Simulation summary

crystal	space group	system	method	remark	result
α-quartz SiO2	P3221	Ge on Si's site next to interstitial Na, charge 0, spin 1/2, about C1 symmetry, nucleus: O with 1 Si at 1.59 Å and 1 Ge at 1.82 Å, 1.82 Å from the atom with the most spin	HSE06	this charge is never the stable one	principal ¹⁷O hyperfine value (smallest in size) -99.1 MHz; principal ¹⁷O hyperfine value (middle in size) -99.7 MHz; principal ¹⁷O hyperfine value (largest in size) -182 MHz; core-polarization part of the isotropic ¹⁷O hyperfine coupling 21.2 MHz
Re diffusion in fcc Rh (bulk)	-	-	RPBE	the same calculation in r2SCAN missed its lab check	energy of the substitutional Re above the most stable state of Re there 0.00 eV
surface reaction SiH4* → SiH3* + H* on silicon-terminated NbSi2(10-12) precovered with 3.9 N(CH3)2/nm²	-	1.53 nm² cell	RPBE//rev-vdW-DF2	the layer rearranges into a higher form than its reference, and a lower one may exist; any barrier to entering the layer is left out	energy of the transition state relative to the gas-phase reactant 0.63 eV
uncovered rutile TiO2(110)	-	reaction Si2Cl6 → SiCl3* + SiCl3* (dissociative adsorption; SiCl3 = trichlorosilyl), 1.15 nm² cell	ωB97M-V//r2SCAN+rVV10	not checked against measurements; sensitive to the slab's thickness	reaction energy (from the separated reactants to the product) -2.05 eV
Ge–O bond hydrolysis of Ge(OH)3-OH in water	-	3 further explicit waters, in pure water, associative path	ωB97M-V/SMD//B3LYP-D4	this method missed its lab check	Gibbs energy barrier at 25 °C (largest rise from the reactants or any minimum reached first) 61.6 kJ/mol; log10 of the Eyring rate per bond in s⁻¹ (25 °C, in pure water) 2.0
diamond cubic Si	Fd-3m	complex of gold on a lattice site and chromium at an interstitial site, charge 0, spin 3/2, about C3v symmetry, nucleus: Si with 4 Si at 2.32 to 2.35 Å, 4.83 Å from the atom with the most spin, mean of 3 alike	PBEsol on HSE06 geometries	may be spin-contaminated; sensitive to the k-mesh	net spin on the atom (in its Voronoi cell) 0.024 electrons
pristine monoclinic HfO2(001)	-	Cl atom (bonded to Ta; Cl-Ta 2.31 Å) of intact adsorbed TaCl5, coverage 0.95 per nm²	r2SCAN ΔSCF on r2SCAN+rVV10 geometries	not checked against measurements; the surface is metastable, as it has a lower form; at best metastable, as a reacted form is lower	core-level Cl 2p3/2 binding-energy shift (relative to Cl bonded to Ta in gaseous TaCl5, a mean over 5 such atoms) -1.47 eV; initial-state part of the Cl 2p3/2 shift (relative to Cl bonded to Ta in gaseous TaCl5, a mean over 5 such atoms) -0.34 eV; final-state (screening) part of the Cl 2p3/2 shift (relative to Cl bonded to Ta in gaseous TaCl5, a mean over 5 such atoms) -1.13 eV
α-In2Se3-prototype In2S3 bilayer (top layer fourfold side down, bottom layer fourfold side up) sliding from AcBbA BcCaB to AcBbA CaAbC	-	at +4% biaxial strain, sites lettered from the bottom, anions in capitals	rev-vdW-DF2	not checked against measurements; this method probably binds layers somewhat too strongly	interlayer binding energy 15.95 meV/Å²
the aqueous cleavage of the Si-O bond of Si(OH)3-OC(O)CH3 (a cluster model of deposited SiO2) by water	-	3 further explicit waters, in pure water, associative path	PBE0-D3(BJ)/SMD//B3LYP-D4	this method missed its lab check; rough, as its top isn't a saddle	Gibbs energy barrier at 25 °C (largest rise from the reactants or any minimum reached first) 37.8 kJ/mol; log10 of the Eyring rate per bond in s⁻¹ (25 °C, in pure water) 6.2
planar-constrained hexagonal h-GaN with 12.5% of the cations replaced by Sr and 12.5% by Hf	-	stress-free, one quasi-random Ga36Sr6Hf6N48 cell	LDA	not checked against measurements	lattice constant a 3.451 Å; lattice constant c 4.701 Å
a-In-Ga-O (cation ratio In:Ga = 1:2)	-	Ga atom (bonded to 5 O at 1.85 to 2.05 Å), defect-free, quenched sample 6	r2SCAN	such values missed their lab check; a learned potential made the glass	quadrupole coupling C_Q of ⁷¹Ga 13.1 MHz; field-gradient asymmetry η 0.44
TaN	P-62m	Au on N's site, rich limits set by the pure elements or spontaneous vacancies, ignoring other compounds	RPBE on r2SCAN geometries	not checked against measurements; may not be converged with the cell's size	solution energy (Ta-rich, Au from bulk Au) 6.65 eV; solution energy (N-rich, Au from bulk Au) 8.61 eV
PH3 adspecies on the Al termination of Ni2Al3(10-11)	-	-	detailed balance with unit sticking on RPBE//rev-vdW-DF2	the same calculation in rev-vdW-DF2 missed its lab check on binding energies	log10 of the desorption rate constant in s⁻¹ (200 °C) 12.1; log10 of the desorption rate constant in s⁻¹ (300 °C) 12.5; log10 of the desorption rate constant in s⁻¹ (400 °C) 12.8
zinc-blende GaP	F-43m	Re on Ga's site, in its lowest form at each charge	HSE06	not checked against measurements	relaxation volume (charge -1, Fermi level at the valence band top) -2.1 Å³; relaxation volume (charge -1, Fermi level at the conduction band bottom) 1.1 Å³; slope of the formation energy with tensile biaxial strain in the (001) plane (charge -1, Fermi level at the valence band top) 13 meV/%; slope of the formation energy with tensile strain under uniaxial stress along [110] (charge -1, Fermi level at the valence band top, minimum over orientations) -6 meV/%; slope of the formation energy with tensile strain under uniaxial stress along [110] (charge -1, Fermi level at the valence band top, maximum over orientations) 19 meV/%
RuOF4* + Al* → RuOF3* + AlF* over Ru(0001) at an Al precoverage of 13.8 per nm²	-	1.02 nm² cell	r2SCAN+rVV10//rev-vdW-DF2	the same calculation in rev-vdW-DF2 missed its lab check on clean surfaces' barriers; an adsorbed state may be short-lived; it may split as it lands; the surface itself rearranges; the barrier may be too high, as the path starts above the reactants' lowest state; the barrier may be too low, as DFT didn't follow the whole path	activation barrier from the separately adsorbed reactants 2.10 eV
GaN(0001) surface with 3/4 ML OH and 1/4 ML H2O atop the surface Ga atoms	-	etch step *Ga + *OH + HF(g) + NH3(g) → *Ga-F + H2O(g) + NH3(g) (HF turning OH into H2O, with NH3 as the proton's relay), 1.05 nm² cell	RPBE//r2SCAN+rVV10	not checked against measurements; the polar slab has an unscreened field; the surface is metastable, as it has a lower form	co-adsorption energy of both molecules before reaction (negative if bound) -0.56 eV; reaction energy (from the separated reactants to the separated products) -0.40 eV; reaction energy (from the separated reactants to the separated products, at the best site found) -0.47 eV; reaction energy (from the separated reactants to the adsorbed products, before desorption) -0.07 eV; desorption energy of both gaseous products -0.33 eV
corundum (Al2O3)	-	complex of carbon substituting for oxygen and silicon substituting for aluminum, in its lowest form at each charge	DD-r2SCAN	not checked against measurements	transition level above valence band (+1/0) 4.25 eV; pressure coefficient of the transition level's height above the valence band (+1/0) 2 meV/GPa; pressure coefficient of the transition level's depth below the conduction band (+1/0) 49 meV/GPa
aqueous [Hf(C2H4NO2)2(OH)4]²⁻	-	pentagonal bipyramidal, singlet, ligand bound by 2 amine N and 1 carboxyl O; ligand, in any protonation state: glycinate	ωB97M-V/SMD//B3LYP-D4 with no outer waters	-	intrinsic atomic orbital charge on Hf 1.61 e; mean intrinsic atomic orbital charge per glycinate ligand -0.66 e; mean intrinsic atomic orbital charge per hydroxide ligand -0.57 e; intrinsic atomic orbital charge on the most positive H 0.376 e
thermal ALD of CuAl on Al/Cu-terminated η2-CuAl(001) (axes b < c < a) from Cu(hfac)(cod), then Al(CH3)2Cl, then H2	-	doses: 10 Pa for 2 s then 100 Pa for 10 s then 100 Pa for 10 s, with 5 s purges, cod: 1,5-cyclooctadiene, hfac: hexafluoroacetylacetonate	a mean-field microkinetic model on rev-vdW-DF2 (worse than guessing on published processes)	this model missed its lab check; the precursor already loosens a ligand as it lands; the model has no sink for the precursor's carbon, so any that stays limits growth; saturation is unsure, as dense layers rebuild the surface; no growth of CuAl, with solid Al2O3 favoured; that may be false, as this functional puts deposition too far uphill; not yet steady	net Al growth per cycle (300 °C) 0.00 atoms/nm²; net Cu growth per cycle (300 °C) 0.011 atoms/nm²
gas-phase ligand exchange Sc(MeCp)3 + AlCl3 → Sc(MeCp)2Cl + Al(MeCp)Cl2	-	-	transition-state theory with Eckart tunneling on PW6B95-D3(BJ)//ωB97X-D3(BJ)	not checked against measurements; in ωB97M-V at 300 °C it's limited by collisions, so only an upper bound; overstated, as the saddle lies below the reactants	log10 of the rate constant in cm³ molecule⁻¹ s⁻¹ (100 °C, high-pressure limit) -9.6; log10 of the rate constant in cm³ molecule⁻¹ s⁻¹ (200 °C, high-pressure limit) -9.6; log10 of the rate constant in cm³ molecule⁻¹ s⁻¹ (300 °C, high-pressure limit) -9.7; log10 of the rate constant in cm³ molecule⁻¹ s⁻¹ (400 °C, high-pressure limit) -10.3
otherwise bare NiO(100) slab with adsorbed methanol	-	coverage 0.73 per nm², intact	r2SCAN+rVV10	no Hubbard U	shortest bond from adsorbate O to surface Ni 2.08 Å; largest change in C-O bond length on adsorption 0.014 Å; largest change in O-H bond length on adsorption 0.010 Å; largest change in C-H bond length on adsorption -0.006 Å
the reaction AlH3I* → AlH3* + I* on Al/Cu-terminated θ-CuAl2(101)	-	-	RPBE//rev-vdW-DF2	-	activation barrier from the adsorbed reactant 0.19 eV
single F atom adsorbed on clean RuAl(110)	-	-	transition-state theory on r2SCAN+rVV10 with rev-vdW-DF2's prefactor	this method missed its lab check on barriers; the slab's magnetism may be an artefact; only a scale, as the barrier is under 3 kT	rate per path of hopping in the easiest direction (25 °C) 3.4e+11 s⁻¹; rate per path of hopping in the easiest direction (100 °C) 5.1e+11 s⁻¹; rate per path of hopping in the easiest direction (250 °C) 8.1e+11 s⁻¹; rate per path of hopping in the easiest direction (400 °C) 1.1e+12 s⁻¹
elementary step AlH(CH3)2* → AlH(CH3)* + CH3* on NiAl(110) (Al/Ni termination) precovered with 3.2 PF3 per nm²	-	0.94 nm² cell	rev-vdW-DF2	-	Al-C distance in the transition state (breaking bond) 2.82 Å; magnitude of the transition state's imaginary frequency (rigid slab) 84 cm-1; net Bader charge on the adsorbate in the transition state 0.05 e; zero-point correction to the forward barrier -0.04 eV
gaseous MoFCl4	-	name: tetrachlorofluoromolybdenum	G0W0@ωB97X-D3(BJ)//ωB97X-D3(BJ)	not checked against measurements	binding energy of occupied level 13 (counted from the highest, with levels of like energy grouped) 14.7 eV; binding energy of occupied level 14 (counted from the highest, with levels of like energy grouped) 16.8 eV; binding energy of occupied level 15 (counted from the highest, with levels of like energy grouped) 17.5 eV; binding energy of occupied level 16 (counted from the highest, with levels of like energy grouped) 24.9 eV; binding energy of occupied level 17 (counted from the highest, with levels of like energy grouped) 25.9 eV; binding energy of occupied level 18 (counted from the highest, with levels of like energy grouped) 37.0 eV
CoSi2	Fm-3m	La on Si's site	r2SCAN	-	Bader charge of La 0.98 e; magnetic moment of La 0 μB; relaxation volume 19.8 Å³; shortest La-Co distance 2.44 Å; shortest La-Si distance 2.87 Å
MoOCl4 adsorbed on Mo(110) precovered with 10.7 Si per nm²	-	1.12 nm² cell	r2SCAN+rVV10//rev-vdW-DF2	the same calculation in rev-vdW-DF2 missed its lab check on clean surfaces; the surface itself rearranges; an adsorbed state may be short-lived; it may split as it lands; a ligand has nearly left the adsorbed molecule; the clean surface was searched harder than the layer	change in adsorption energy from the clean surface (positive if weaker) 3.54 eV
H2O2 on the bare Y2O3(111) surface, bixbyite structure	-	coverage 0.52 per nm², intact	r2SCAN+rVV10	at best metastable, as a reacted form is lower in r2SCAN+rVV10	net Bader charge on the adsorbate -0.08 e; vacuum level shift on adsorption 0.30 eV
AlN	P63mc	cleavage through a sheet of Fe on Al sites in the (10-10) plane, wurtzite structure, 1.62 Fe per nm² or 1 per 4 primitive cells of the plane, neutral cell, cut between atomic planes 1.79 Å apart, with Al and N outermost on both sides	r2SCAN	-	rigid separation energy (rigidly separated, far apart) 5.773 J/m²
Al	Fm-3m	random substitution of aluminum by antimony, 12.0 per 100 lattice sites	LDA on PBEsol geometries	a cell changed shape, which a film might not allow	density of states at the Fermi level 0.45 states/(eV atom)
bare Ta(110) surface	-	Si atom (in ClH2Si; bonded to 2 H and Cl, and to 3 Ta of the surface) of the adsorbed product of the step SiH2Cl2 → SiH2Cl* + Cl*, coverage 0.81 per nm²	PBEsol ΔSCF on r2SCAN+rVV10 geometries	not checked against measurements; the product may have lower forms	core-level Si 2p3/2 binding-energy shift (relative to Si bonded to 2 H and 2 Cl in gaseous SiH2Cl2, after adding the adsorbate-free surface's work function) -3.69 eV
cubic ZnTe	-	magnesium substituting for zinc, neutral	PBEsol (partly with r2SCAN force constants) + T-matrix and Boltzmann transport	the same calculation in r2SCAN missed its lab check; the change in the bonds probably reaches beyond the atoms calculated	lattice thermal conductivity at 300 K (1e17 defects/cm³) 21.6 W/(m K); lattice thermal conductivity at 300 K (1e18 defects/cm³) 21.6 W/(m K); lattice thermal conductivity at 300 K (1e19 defects/cm³) 21.1 W/(m K); lattice thermal conductivity at 300 K (1e20 defects/cm³) 17.7 W/(m K); lattice thermal conductivity at 300 K (1e21 defects/cm³) 8.88 W/(m K)